Computed values

r²SCAN+rVV10 run on monoclinic potassium tetraiodozincate [P2_1, no. 4] finished: crystallographic density Dx = 3.88 g/cm^3, decomposition energy (negative if stable) = -13 meV per atom, crystal binding energy relative to isolated atoms = 2.60 eV/atom
r2SCAN meta-GGA run on orthorhombic lanthanum tantalate [Pna2_1, no. 33] finished: shear modulus = 70 GPa, modulus of elasticity = 182 GPa
Boltzmann equation in r²SCAN run on orthorhombic Sc2SeS2 [Immm, no. 71] finished: relative coherence contribution to the lattice thermal conductivity at 300 K (BTE, r2SCAN) = 1.45 %, κL anisotropy (max/min) at 300 K from the r²SCAN phonon BTE = 1.66, lattice thermal conductivity along the least conductive direction at 300 K (BTE, r2SCAN) = 7.66 W/m·K, mean phonon Γ/ω at 300 K (r2SCAN BTE) = 1.48 %, κl,avg (300 K, phonon BTE, r2SCAN) = 10.06 W/m·K, average lattice thermal conductivity at 300 K for a grain size of 20 nm (r2SCAN) = 3.7 W/m·K
r2SCAN meta-GGA run on cubic manganese difluoride [Pa-3, no. 205], temperature: 300 finished: τ_4ph⁻¹/τ_tot⁻¹ for heat-carrying modes (r2SCAN-BTE, T = 300 K) = 11.5 %, phonon mean free path at 50% cumulative lattice thermal conductivity at 300 K (BTE, r2SCAN) = 4.9 nm
PBEsol+DMFT at 600 K with no U on the anions, paramagnetic, from the conductivity under 0.5 eV run on PrFeN2 [Cmcm], double counting: following, bands: pbesol, kelvin: 600, wavelength: 633 (remark: as a metal, which may be false) finished: DMFT plasma frequency from the optical conductivity below 0.5 eV = 3.67 eV
r2SCAN meta-GGA run on tetragonal Mg30BiO32 [P4/mmm, no. 123] (remark: the magnetic order is undecided) finished: maximum on-site magnetic moment = 0.21 Bohr magnetons, net magnetization = 0.02 T, min(E_non-FM) − EFM = 0.0 meV per magnetic atom
strained cells' levels (r²SCAN, without spin-orbit coupling) run on cubic RhBiTe [P2_13, no. 198], temperature: 600, bands: hse06, carriers: holes, doping: 19 finished: deformation potential constant for holes = 1.8 eV
r²SCAN, without spin-orbit coupling, averaged at 300 K, over all directions run on rhombohedral ZrInSe3 [R-3, no. 148] finished: average hole effective mass = 0.72 m₀
DFT (PBEsol) run on hexagonal ZnBe3V2 (10-13) [P6_3/mmc, no. 194] finished: E_surf = 2.81 J/m^2
HSE06 hybrid DFT run on rhombohedral WSnBa2O6 [R-3, no. 148] finished: hole Fermi surface complexity factor (HSE06) = 3.6, smallest eigenvalue of the HSE06 hole effective mass tensor = 0.37 m₀, mh* in the heaviest direction (HSE06) = 0.38 m₀, HSE06 minimum direct VB1–VB2 splitting near the VBM = 2.60 eV, assured HSE06 complexity factor for holes = 1.3, assured m*_DOS,h (HSE06) = 0.44 m₀
r²SCAN+rVV10 run on tetragonal Ga2VNb2 [P4/mbm, no. 127] finished: crystallographic density Dx = 7.86 g/cm^3, decomposition energy (negative if stable) = 51 meV per atom, crystal binding energy relative to isolated atoms = 5.24 eV/atom, electronic density of states at the Fermi level N(EF) = 0.42 per eV per atom
HSE06+D3 run on rhombohedral As2Te2Se [R-3m, no. 166] (remark: without LO-TO splitting) finished: maximum zone-center phonon frequency (no LO-TO splitting) = 241 cm-1